DFT results

Crystal; Symmetry; Method; Result
rhombohedral Ca7PbNb8F48; R3m, no. 160; r²SCAN; "mass per unit volume 2.92 g/cm3; ΔE vs. competing phases 38 meV atom⁻¹; cohesive energy 5.27 eV/atom"
rhombohedral NaSrScZrZn6; R3m, no. 160; r²SCAN+rVV10; volume per atom 22.1 Å³ per atom
MnFe4NiAl4; R3m; r²SCAN; "mass per unit volume 6.00 g/cm3; cohesive energy 4.35 eV/atom; DOS at EF 0.609 per eV per atom"
monoclinic MgGa2GeP4; Pc, no. 7; r²SCAN; formation energy -0.44 eV/atom